Q: What does r2SCAN give for orthorhombic Ir1 Ni14 Sn1 in Amm2?
A: The net magnetic moment μ is 0.61 μB/atom.

Q: What does r2SCAN+rVV10 give for monoclinic Ba2 La3 Se6 in C2/m?
A: The plasma frequency is 2.22 eV, the √⟨v_F²⟩ is 4.51 ×10⁵ m/s, the figure of merit ρ0λ is 45.8 ×10⁻¹⁶ Ω m², the lowest plasma frequency ωp is 2.09 eV, the highest plasma frequency ωp in any direction is 2.40 eV and the ρλ product along the best axis is 40.1 ×10⁻¹⁶ Ω m².

Q: What does r2SCAN give for orthorhombic O5 Rh1 Sr2 Zn1 in Cmc2₁?
A: The V/N is 13.0 Å3/atom.

Q: What does r2SCAN give for monoclinic Ag2 Ga1 In8 in C2/m?
A: The Im ε_inter at ħω = 3 eV is 5.6 and the Im ε_inter at ħω = 5 eV is 1.9.